MnH₂ (No. 139), at a pressure of 5 GPa by MS-B86bl (remark: not the ground state) => net spin moment 0.0 μB per atom
CrFe₅Cu₂ (No. 139) by rVV10 (remark: doubtful) => net spin moment 0.8 μB per atom
UAu₂ (No. 65), under biaxial strain of +1% in the (001) plane by DFT (LDA) => net spin moment 0.0 μB per atom
MnFe₇ (No. 225) by DFT-HSE06 => net spin moment 3.2 μB per atom
cubic PbVO₃ (No. 221) by LDA (VWN) => net spin moment 0.1 μB per atom
GaCoF₆ (No. 148) by PBEsol+U => net spin moment 0.5 μB per atom
PuGa₃ (No. 221) by DFT-PBEsol => net spin moment 0.0 μB per atom
FeCo₃Pt (No. 11) by r²SCAN+rVV10 => net spin moment 1.8 μB per atom
Ru₂FeAl (No. 225), +1.6% (110) biaxial strain, out-of-plane dimension fixed by TM (remark: not the ground state) => net spin moment 0.8 μB per atom
LaMnSbO₆ (No. 149), under biaxial strain of +1% in the (0001) plane by DFT-PBEsol => net spin moment 0.3 μB per atom
Fe2Mn (P-3m1) by DFT-HSE06 => net spin moment 3.0 μB per atom
MoCo₅ (No. 65), under biaxial strain of -1.5% in the (100) plane by DFT-r2SCAN => net spin moment 1.1 μB per atom
FeSeSN3Cl2 (P-1) by vdW-DF => net spin moment 0.4 μB per atom
MnCoPd2Ni8 (P-1), +2.4% biaxial strain in the (001) plane by DFT-HSE06 => net spin moment 1.2 μB per atom
Cu₂NiO₂ (No. 15), ↑↓↑↓ spin order by LDA+U => net spin moment 0.0 μB per atom
Sb₄MnSe₈ (No. 166), cell parameters taken from Ti₄MnSe₈ by DFT-HSE06 => net spin moment 0.4 μB per atom